Calculated properties

formula; space group; functional; elastic constant C44 [GPa]; Poisson's ratio (Hill average); longitudinal speed of sound in a polycrystal [km/s]; transverse speed of sound in a polycrystal [km/s]; elastic Debye temperature [K]
AgFeAs; #129; PBE; 24.36; 0.352; 4.444; 2.124; 283.3